Simulation summary

We ran PBEsol on r2SCAN+rVV10 geometries on a polar Pca2_1 Hf0.5Zr0.5O2(001) slab between the (110) faces of two tungsten electrodes shorted together (8 cation layers thick, ordered cation sublattice, bcc W matched to the film's in-plane cell, single-domain model with abrupt interfaces, polarization taken relative to cubic fluorite, Ti-substituted first electrode plane at the top interface) (remark: not checked against measurements) and found that its ΔE (P_up state minus P_down state) is 0.75 J/m2.